DFT results

Calculations on single-layer In2S3 with an α-In2Se3-type structure (at +2% biaxial strain, in a form with sixfold metals and the middle anion moved towards a lower metal, on the polar form's lattice) with DFT (LDA) (remark: not checked against measurements) yield an energy difference ΔE with respect to the polar phase of 7.39 meV per 5-atom cell. With r2SCAN+rVV10, we obtain for an α-In2Se3 monolayer (in a form with sixfold metals and the middle anion moved towards a lower metal, on its own relaxed lattice) (remark: not checked against measurements) an energy difference ΔE with respect to the polar phase of -10.18 meV per 5-atom cell. Calculations on an α-In2Se3-type monolayer of Ga2Se3 (at +4% biaxial strain, in a form with sixfold metals and the middle anion centred (AbCaB), on the polar form's lattice) with DFT (LDA) (remark: not checked against measurements) yield an energy difference ΔE with respect to the polar phase of 510.84 meV per 5-atom cell. Calculations on single-layer Ga2S3 with an α-In2Se3-type structure (at -2% biaxial strain, in a form that is polar, but stacked as AbBaC, on the polar form's lattice) with DFT-r2SCAN (remark: not checked against measurements) yield an energy difference ΔE with respect to the polar phase of 7.55 meV per 5-atom cell.